{"compound": "a-Ge25In20Se55", "method": "r²SCAN+rVV10", "remark": "a learned potential made the glass", "mass density [g/cm³]": 5.159, "elastic modulus [GPa]": 31.5, "CN_avg": 3.30, "average bond length [Å]": 2.601, "energy of formation from the elements [eV per atom]": -0.346}